Simulation summary

- Zn2BiSbO6 in R-3: PBEsol Debye characteristic temperature from elastic data 386.9 K
- Mo₂Ge in I4/mmm: r2SCAN near-Fermi-level density of states (DOS, window half-width ≈ 0.2 eV) 0.641 states/eV per atom, mean Fermi velocity ⟨v_F⟩ 4.743 10⁵ m/s, intraband plasma frequency ω_p (isotropic average) 5.518 eV, ab-plane unscreened plasma frequency 5.487 eV, bare c-axis plasma frequency ω_p,c 5.580 eV, product of resistivity and electron mean free path, averaged over directions 9.202 10⁻¹⁶ Ω m²
- V₂MoSi in P4₂/mmc: HSE06 calculated E_g 0.00 eV
- Na₂ZnCl₄ in Cmmm: HISS+SOC calculated min. direct gap 6.412 eV
- PtAgCu in I4mm: HSE06 near-Fermi-level density of states (DOS, window half-width ≈ 0.2 eV) 0.269 states/eV per atom
- CuAg in I4₁/amd: MACE-MPA-0 (machine-learned potential) lowest zone-centre optic mode frequency (negative when imaginary) 104.9 cm⁻¹
- Ga₃Al₃P₂Sb₄ in P3m1, +1.5% uniaxial strain along [11-20], other dimensions held: r2SCAN mean nearest-neighbor separation 2.522 Å, shortest bond length from Al to its first coordination sphere 2.390 Å, first-shell Al bond distance (max.) 2.684 Å
- MgHg2SSe2 in P3m1: TASK near-Fermi-level density of states (DOS, window half-width ≈ 0.2 eV) 0.286 states/eV per atom
- RuAuZn₂ in P4/mmm: MACE-MPA-0 (machine-learned potential) B_0 142 GPa
- Ga₄AlBN₆ in R3, -1% uniaxial strain along [0001]: TASK calculated min. direct gap 4.070 eV
- Sc₃Al in Pm-3m: r2SCAN calculated density 3.100 g/cm³, mean nearest-neighbor separation 3.130 Å, lattice parameter along the a axis 4.426 Å, mean distance between the aluminum site and the 12 closest atoms 3.130 Å
- BaLaNO in R3m: PBEsol (remark: without LO-TO splitting) ω_max(Γ) 444 cm⁻¹
- LaIn₂Al in P4/mmm: HSE06 formation energy from the elements -0.48 eV per atom
- Cd₃Hg₃Se₂Te₄ in C222: Stillinger-Weber (force field) Hill shear modulus 18.90 GPa, VRH-averaged elastic modulus E 49.79 GPa, max. Γ phonon freq. (computed cell) 224.3 cm⁻¹, ΔH_mix relative to Hg₃SeTe₂ (I-4m2) and Cd₃SeTe₂ (I-4m2) -0.385 meV/atom, ν_H 0.318, longitudinal sound velocity v_l (polycrystalline) 3.178 km s⁻¹
- CuCdInS₃ in Cm: PBEsol (remark: without LO-TO splitting) ω_max(Γ) 326 cm⁻¹
- InAl5As3Sb3 in P3m1: PBEsol lowest zone-centre optic mode frequency (negative when imaginary) 31.98 cm⁻¹